Calculated properties

GeSe, 2D sheet
functional: LDA
electron affinity (EA): 3.54 eV